1. vacuum-separated HfO$_2$ (112) slab containing 10 cation planes and constructed from the tetragonal structure (space group P42/nmc), Miller indices referred to a 3.6 × 3.6 × 5.2 Å cell, clean surface: r2SCAN on r2SCAN+rVV10 geometries (remark: not checked against measurements; the film left that phase as it relaxed, and what it became depends on the search) surface excess energy per unit area relative to the parent crystal, averaged over both sides 1.456 J/m², ΔE$_{tot}$ w.r.t. the bulk P21/c phase 477.9 meV per cation, magnitude of the vacuum-level offset between the two faces 0.01 eV